Simulation summary

Crystal & Case & Theory & Remark & 0/-1 transition level above the VBM of bixbyite In₂O₃ [eV] \\
\hline
N in place of O close to the boundary between an amorphous Al₂O₃ film and the underlying bixbyite-structure In₂O₃(001) & depth into In₂O₃ (bixbyite) from interface 1: 0.1 Å & TASK & one site in one model; the same calculation in HSE06 missed its lab check & 1.14 \\